Simulation summary

Crystal; Symmetry; Case; Method; Remark; Result
NH2/NH-terminated amorphous Si3N4 (4.3 NH2/nm², 4.3 NH/nm²); -; band of the wag of NH2 bonded to Si (one mode per cell) at the reacting site before the step N-H* + HfCl4 → N-HfCl3* + HCl, cell area 1.2 nm²; GGA-PBEsol; "such values missed their lab check in r2SCAN+rVV10; one small patch, and a learned potential made the glass"; harmonic vibrational wavenumber ν̃ 665 cm⁻¹
the transition state of the gas-phase oxygen transfer Ir(hfac)(CO)2 + N2O → IrO(hfac)(CO)2 + N2; -; "singlet path, step 2 of 2; hfac: hexafluoroacetylacetonate"; ωB97X-D3(BJ); -; "N-O bond length (bond that breaks during the reaction) 1.64 Å; bond order (Mayer) of the N–O bond broken on going from reactants to products 0.54; r_Ir–O (bond formed during the reaction) 2.18 Å; iridium-oxygen bond order from Mayer analysis for the bond that the reaction forms 0.54"
a-In–Ga–Zn–O with cation ratio In:Ga:Zn = 1:2:1; -; "O atom (bonded to 1 In, 1 Ga and 1 Zn; 2.73 Å from the defect) at an O vacancy holding one H (charge -1; as H on metal; the missing O was bonded to 1 In, 1 Ga and 1 Zn; nearest metals Ga at 1.8 Å, Zn at 2.1 Å, In at 2.6 Å, Zn at 3.0 Å and Ga at 3.2 Å)"; r²SCAN; "not checked against measurements; a learned potential made the glass; it may ionize in a larger cell; metals trap two of the electrons, and in HSE06 such forms are almost never as stable as charge +1; without the cell's charged background, about 0.2 eV higher per unit of positive charge; with the core hole its sign may differ"; "initial-state O 1s core-level shift (CLS) from the mean O binding energy in the defect-free film 0.06 eV; O 1s binding energy shift without final-state effects, relative to the same atom in the absence of the defect 0.10 eV"
interstitial O near the interface of HfO2 on Ge(001); -; 0.5 Å into the Ge from interface 1, the upper (001) face of Ge against HfO2, bonded to 2 Ge at charge +2, bonded to 1 Ge + 1 Hf at charge -2; TASK; "one site in one model; includes a wider rearrangement of the stack; not converged with the cell's size; the same calculation in HSE06 missed its lab check"; effective correlation energy U_eff at charge state +1 -0.55 eV
homogeneous gas-phase protolytic reaction between InF3 and CH3SH producing In(CH3S)F2 and HF; -; -; ωB97X-D3(BJ); -; "reaction entropy ΔS_r (298 K, 1 bar) -9.5 J/(mol K); zero-point energy correction to the reaction enthalpy 1.1 kJ/mol"
hexagonal gallium nitride; -; oxygen atom occupying a nitrogen lattice site next to a lithium atom occupying a gallium lattice site (ON–LiGa), net spin moment: 1 μB for charge 0, 0 μB for charge -1; HISS; "from an extrapolated curve; such barriers missed their lab check, and real ones can be far lower"; classical hole capture barrier at charge -1 from the configuration coordinate diagram 0.04 eV
ordered AlSb0.125As0.875; F-43m; chlorine atom occupying an arsenic lattice site (ClAs), ordered-alloy host, Wyckoff position 24g, coordinated by 4 Al atoms (mean bond length 2.47 Å); HSE; -; "maximum stable charge state, q_max 2 e; lowest stable charge state q 0.00 e"
a Ge dangling bond (backed by two Si and one Ge) with added OH near the interface of SiO2 on relaxed Si0.5Ge0.5(001); -; 0.5 Å into the Si0.5Ge0.5 from interface 2; HISS; "one site in one model; one charge is only metastable; a lower structure may be missing; the passivant doesn't stay bonded at the defect; the defect moves or rebonds away from this site; its rebonding leaves an atom further out short of a bond; the same calculation in HSE06 missed its lab check"; Fermi level position above the Si0.5Ge0.5 VBM where the stable charge state changes between 0 and -2 1.48 eV